{"formula": "HfFeAs", "sg": "No. 62", "xc": "r²SCAN+SOC", "Hf orbital magnetic moment (spin quantization axis along b) [μB]": -0.013, "orbital magnetic moment of hafnium with spins along the a axis [μB]": -0.012}
{"formula": "YMnPt6", "sg": "No. 123", "xc": "r²SCAN+SOC", "orbital moment per Y atom (M ∥ c) [μB]": 0.015, "orbital moment per Mn atom (M ∥ c) [μB]": 0.029, "orbital magnetic moment of yttrium with spins along the a axis [μB]": 0.011, "orbital magnetic moment of manganese with spins along the a axis [μB]": 0.024}
{"formula": "Ni9PdAl2", "sg": "No. 123", "xc": "r²SCAN+SOC", "orbital moment per Pd atom (M ∥ c) [μB]": 0.028}
{"formula": "Fe2NiCu", "sg": "Pmmm", "xc": "r²SCAN+SOC", "Fe orbital magnetic moment (spin quantization axis along b) [μB]": 0.055, "orbital magnetic moment of iron with spins along the a axis [μB]": 0.049}
{"formula": "Ti2Co3In", "sg": "No. 164", "xc": "r²SCAN+SOC", "orbital moment per In atom (M ∥ c) [μB]": 0.003, "orbital magnetic moment of indium with spins along the a axis [μB]": 0.003}
{"formula": "Ti3V3Pd2", "sg": "No. 155", "xc": "r²SCAN+SOC", "orbital moment per V atom (M ∥ c) [μB]": -0.017}
{"formula": "ScMnSn", "sg": "No. 189", "xc": "r²SCAN+SOC", "mL(Sc) with the spin axis along [1 0.61 0] [μB]": -0.004, "mL(Mn) with the spin axis along [1 0.61 0] [μB]": 0.020, "mL(Sc) with the spin axis along [−0.15 1 0] [μB]": -0.004, "mL(Mn) with the spin axis along [−0.15 1 0] [μB]": 0.016}
{"formula": "Hf4Co", "sg": "No. 87", "xc": "r²SCAN+SOC", "mL(Hf) with the spin axis along [1 0.89 0] [μB]": -0.003, "mL(Co) with the spin axis along [1 0.89 0] [μB]": 0.072}
{"formula": "ZrCoH3", "sg": "Cmcm", "xc": "r²SCAN+SOC", "mL(Zr) with the spin axis along [0.46 0.49 1] [μB]": 0.000, "mL(Co) with the spin axis along [0.46 0.49 1] [μB]": 0.057, "mL(Zr) with the spin axis along [0.44 −0.39 1] [μB]": 0.002, "mL(Co) with the spin axis along [0.44 −0.39 1] [μB]": 0.051}
{"formula": "Fe2Co5Ir", "sg": "I4/mmm", "xc": "r²SCAN+SOC", "orbital moment per Fe atom (M ∥ c) [μB]": 0.046, "orbital moment per Ir atom (M ∥ c) [μB]": 0.172, "orbital magnetic moment of iron with spins along the a axis [μB]": 0.052, "orbital magnetic moment of iridium with spins along the a axis [μB]": 0.164}
{"formula": "ScCo4Zn8", "sg": "I4/mmm", "xc": "r²SCAN+SOC", "orbital moment per Sc atom (M ∥ c) [μB]": 0.012}
{"formula": "VI2Br", "sg": "Amm2", "xc": "r²SCAN+SOC", "mL(V) with the spin axis along [0.02 1 −0.01] [μB]": -0.012, "mL(V) with the spin axis along [1 −0.01 0] [μB]": -0.010}
{"formula": "Ni3RhPt12", "sg": "No. 123", "xc": "r²SCAN+SOC", "orbital moment per Rh atom (M ∥ c) [μB]": 0.018, "orbital magnetic moment of rhodium with spins along the a axis [μB]": 0.022}
{"formula": "Ta2FeCo3", "sg": "No. 166", "xc": "r²SCAN+SOC", "orbital moment per Ta atom (M ∥ c) [μB]": -0.026}
{"formula": "Ca2FeNi3Ge4", "sg": "No. 115", "xc": "r²SCAN+SOC", "orbital moment per Fe atom (M ∥ c) [μB]": 0.048, "Fe orbital magnetic moment (spin quantization axis along b) [μB]": 0.070}
{"formula": "LaCo2Ga", "sg": "No. 51", "xc": "r²SCAN+SOC", "La orbital magnetic moment (spin quantization axis along b) [μB]": -0.020, "Ga orbital magnetic moment (spin quantization axis along b) [μB]": -0.001, "orbital magnetic moment of lanthanum with spins along the a axis [μB]": -0.014, "orbital magnetic moment of gallium with spins along the a axis [μB]": -0.004}